DFT results

At the LDA level, the (11-20) surface of CdAl4As4Se (R3m) (4.0 Å film) (remark: doubtful: it includes the strain energy of another functional's geometry) shows a surface energy γ of 0.65 J/m2.